DFT results

LAK with a full core hole on r²SCAN geometries gives an O atom (of a hydroxyl; neighbours Zn at 1.93 Å (which has 4 O), In at 2.13 Å (6 O), Zn at 2.17 Å (5 O); H at 0.979 Å; 0.98 Å from the defect) at interstitial H (charge +1; as a hydroxyl; nearest metals Zn at 2.2 Å, Zn at 2.4 Å, In at 2.5 Å, Ga at 2.7 Å and Ga at 2.8 Å) in amorphous InGaZnO4 (remark: such values missed their lab check; a learned potential made the glass) an O K-edge absorption onset shift relative to the same atom without the defect of 1.65 eV and an O K-edge absorption centroid shift relative to the same atom without the defect of 0.85 eV. r²SCAN with half a core hole predicts that an O atom (of a hydroxyl; neighbours Zn at 2.03 Å (which has 4 O), Zn at 2.08 Å (4 O), In at 2.28 Å (6 O); H at 0.996 Å; 1.0 Å from the defect) at interstitial H (charge +1; as a hydroxyl; nearest metals Zn at 2.3 Å, Zn at 2.6 Å, In at 2.6 Å, In at 2.6 Å and Ga at 2.8 Å) in amorphous multicomponent oxide with In, Ga and Zn cations in a mole ratio of 5:1:3 (remark: such values missed their lab check; a learned potential made the glass) has an O K-edge absorption onset shift relative to the same atom without the defect of 2.50 eV and an O K-edge absorption centroid shift relative to the same atom without the defect of 1.64 eV. r²SCAN with a full core hole predicts that an O atom (of a hydroxyl; neighbours In at 2.21 Å (which has 6 O), In at 2.25 Å (5 O); H at 0.977 Å; 0.98 Å from the defect) at interstitial H (charge +1; as a hydroxyl; nearest metals Ga at 2.4 Å, In at 2.6 Å, In at 2.7 Å, In at 2.9 Å and In at 3.0 Å) in amorphous multicomponent oxide with In, Ga and Zn cations in a mole ratio of 1:2:1 (remark: such values missed their lab check; a learned potential made the glass) has an O K-edge absorption onset shift relative to the same atom without the defect of 1.29 eV and an O K-edge absorption centroid shift relative to the same atom without the defect of 0.98 eV. r²SCAN with a full core hole predicts that an O atom (neighbours Ga at 1.87 Å (which has 3 O), Ga at 1.87 Å (4 O), Ga at 1.94 Å (5 O); 2.42 Å from the defect) at an O vacancy (charge 0; the missing O was bonded to 3 Ga; nearest metals Ga at 1.3 Å, Ga at 1.7 Å, Ga at 3.0 Å, Ga at 3.2 Å and Ga at 3.3 Å) in amorphous Ga2O3 (remark: such values missed their lab check; a learned potential made the glass; includes a lasting rearrangement of the glass) has an O K-edge absorption onset shift relative to the same atom without the defect of -0.05 eV and an O K-edge absorption centroid shift relative to the same atom without the defect of -0.25 eV. r²SCAN with half a core hole predicts that an O atom (neighbours Zn at 1.83 Å (which has 3 O), In at 2.09 Å (5 O), In at 2.11 Å (6 O); 2.98 Å from the defect) at an O vacancy (charge +2; the missing O was bonded to 2 In and 2 Zn; nearest metals Zn at 1.9 Å, In at 2.2 Å, In at 2.3 Å, Zn at 2.5 Å and In at 3.6 Å) in amorphous multicomponent oxide with In, Ga and Zn cations in a mole ratio of 3:1:2 (remark: such values missed their lab check; a learned potential made the glass) has an O K-edge absorption onset shift relative to the same atom without the defect of 0.17 eV and an O K-edge absorption centroid shift relative to the same atom without the defect of -0.05 eV. LAK with a full core hole on r²SCAN geometries predicts that an O atom (neighbours In at 2.01 Å (which has 4 O), In at 2.17 Å (6 O), In at 2.30 Å (6 O), Zn at 2.32 Å (5 O); 2.28 Å from the defect) at an O vacancy (charge +2; the missing O was bonded to 2 In and 1 Zn; nearest metals Zn at 2.0 Å, In at 2.4 Å, In at 2.6 Å, In at 3.1 Å and Zn at 3.1 Å) in amorphous In-Ga-Zn oxide (In:Ga:Zn = 4:2:3) (remark: such values missed their lab check; a learned potential made the glass) has an O K-edge absorption onset shift relative to the same atom without the defect of -0.83 eV and an O K-edge absorption centroid shift relative to the same atom without the defect of 0.06 eV. LAK with a full core hole on r²SCAN geometries predicts that an O atom (of a hydroxyl; neighbours Ga at 1.99 Å (which has 5 O), Ga at 2.00 Å (4 O), In at 2.44 Å (6 O); H at 0.970 Å; 0.97 Å from the defect) at interstitial H (charge +1; as a hydroxyl; nearest metals Ga at 2.5 Å, Ga at 2.6 Å, In at 2.9 Å, In at 3.3 Å and Zn at 3.5 Å) in amorphous multicomponent oxide with In, Ga and Zn cations in a mole ratio of 1:3:2 (remark: such values missed their lab check; a learned potential made the glass) has an O K-edge absorption onset shift relative to the same atom without the defect of 1.55 eV and an O K-edge absorption centroid shift relative to the same atom without the defect of 0.67 eV. r²SCAN with half a core hole predicts that an O atom (neighbours Ga at 1.91 Å (which has 5 O), In at 2.09 Å (5 O), In at 2.35 Å (6 O), In at 2.40 Å (6 O); 2.88 Å from the defect) at an O vacancy (charge +2; the missing O was bonded to 2 In and 1 Ga; nearest metals In at 2.1 Å, Ga at 2.4 Å, In at 2.8 Å, In at 3.1 Å and In at 3.5 Å) in amorphous In-Ga mixed oxide with a molar In-to-Ga ratio of 3:1 (remark: such values missed their lab check; a learned potential made the glass; includes a lasting rearrangement of the glass) has an O K-edge absorption onset shift relative to the same atom without the defect of 0.02 eV and an O K-edge absorption centroid shift relative to the same atom without the defect of -0.45 eV. r²SCAN with a full core hole gives an O atom (neighbours Zn at 2.07 Å (which has 4 O), In at 2.13 Å (5 O), In at 2.14 Å (5 O), In at 2.14 Å (5 O); 2.26 Å from the defect) at an O vacancy (charge +2; the missing O was bonded to 4 In; nearest metals In at 2.3 Å, In at 2.3 Å, In at 2.3 Å, In at 2.5 Å and In at 3.3 Å) in amorphous In-Zn mixed oxide with a molar In-to-Zn ratio of 1:1 (remark: such values missed their lab check; a learned potential made the glass; the structure isn't a minimum in HSE06; includes a lasting rearrangement of the glass) an O K-edge absorption onset shift relative to the same atom without the defect of -0.10 eV and an O K-edge absorption centroid shift relative to the same atom without the defect of -0.08 eV. LAK with a full core hole on r²SCAN geometries gives an O atom (of a hydroxyl; neighbours In at 2.20 Å (which has 5 O), In at 2.21 Å (6 O), In at 2.38 Å (6 O); H at 1.009 Å; 1.01 Å from the defect) at interstitial H (charge +1; as a hydroxyl; nearest metals In at 2.6 Å, In at 2.6 Å, In at 2.8 Å, In at 2.9 Å and In at 3.1 Å) in amorphous multicomponent oxide with In, Ga and Zn cations in a mole ratio of 3:1:1 (remark: such values missed their lab check; a learned potential made the glass) an O K-edge absorption onset shift relative to the same atom without the defect of 2.07 eV and an O K-edge absorption centroid shift relative to the same atom without the defect of 1.30 eV. r²SCAN with a full core hole gives an O atom (neighbours Zn at 2.00 Å (which has 4 O), Zn at 2.03 Å (4 O), In at 2.08 Å (4 O), In at 2.20 Å (5 O); 2.93 Å from the defect) at an O vacancy (charge 0; the missing O was bonded to 2 In and 2 Zn; nearest metals Zn at 1.8 Å, In at 1.9 Å, Zn at 2.2 Å, In at 2.5 Å and In at 2.9 Å) in amorphous In-Ga-Zn oxide (In:Ga:Zn = 2:1:2) (remark: such values missed their lab check; a learned potential made the glass; it may ionize in a larger cell) an O K-edge absorption onset shift relative to the same atom without the defect of 0.33 eV and an O K-edge absorption centroid shift relative to the same atom without the defect of 0.10 eV. r²SCAN with a full core hole gives an O atom (neighbours Ga at 1.82 Å (which has 4 O), Zn at 1.92 Å (4 O), In at 2.15 Å (4 O); 2.68 Å from the defect) at an O vacancy (charge +2; the missing O was bonded to 2 Ga and 1 Zn; nearest metals Zn at 2.6 Å, Ga at 3.0 Å, Zn at 3.1 Å, Ga at 3.1 Å and In at 3.1 Å) in amorphous multicomponent oxide with In, Ga and Zn cations in a mole ratio of 1:1:4 (remark: such values missed their lab check; a learned potential made the glass; includes a lasting rearrangement of the glass) an O K-edge absorption onset shift relative to the same atom without the defect of -0.29 eV and an O K-edge absorption centroid shift relative to the same atom without the defect of -0.03 eV.